DFT results

VIn2AlO6 (R3), neutral vanadium-on-indium antisite (site 2 of 2), 40-atom supercell
functional: r2SCAN
net spin moment of the cell: 10 μB
largest spin moment on one atom: 1.666 μB

K2LaO6At (Fm-3m), Te substituting for At, 1 in 4
functional: TASK
net spin moment of the cell: 0.988 μB
largest spin moment on one atom: 0.138 μB

thortveitite (Sc2Si2O7) (C2/m), V substituting for Si, 1 in 8
functional: r2SCAN
net spin moment of the cell: 1 μB
largest spin moment on one atom: 0.781 μB

TiCoPtAl (R3m), substitutional scandium impurity at the titanium site (ScTi), 1 out of 8
functional: SOGGA11
remark: doubtful: the moment doesn't fit the electron count, so bands are partly filled on this k-mesh
net spin moment of the cell: 0.556 μB
largest spin moment on one atom: 1.237 μB

Ba2LaRuO6 (P-1), substitutional radium impurity at the lanthanum site (RaLa), 1 out of 4
functional: r2SCAN
remark: not the ground state
net spin moment of the cell: 11 μB

CsZn4P2As (P4/mmm), neutral phosphorus-site vacancy (VP), 32-atom supercell
functional: r2SCAN
remark: doubtful
net spin moment of the cell: 1 μB

scheelite zirconium germanate, substitutional rhenium impurity at the germanium site (ReGe), 1 out of 8
functional: WC
net spin moment of the cell: 1 μB
largest spin moment on one atom: 0.650 μB

chalcopyrite magnesium silicon phosphide, substitutional antimony impurity at the magnesium site (SbMg), 1 out of 16
functional: r²SCAN50
remark: doubtful
net spin moment of the cell: 1 μB

AgMnSnSe4 (Imma), substitutional lead impurity at the silver site (PbAg), 1 out of 4
functional: HSE12
net spin moment of the cell: 16 μB
largest spin moment on one atom: 4.229 μB

silver gallium telluride (I-42d), substitutional ruthenium impurity at the silver site (RuAg), 1 out of 8
functional: r2SCAN
remark: doubtful
net spin moment of the cell: 0.185 μB
largest spin moment on one atom: 0.127 μB

Cu2GaAlTe4 (I-42m), substitutional manganese impurity at the copper site (MnCu), 1 out of 8
functional: mBEEF
remark: doubtful: the moment doesn't fit the electron count, so bands are partly filled on this k-mesh
net spin moment of the cell: 4.75 μB
largest spin moment on one atom: 4.346 μB

monoclinic magnesium tungsten oxide, substitutional rhodium impurity at the tungsten site (RhW), 1 out of 8
functional: vdW-DF-cx
net spin moment of the cell: 3 μB
largest spin moment on one atom: 1.226 μB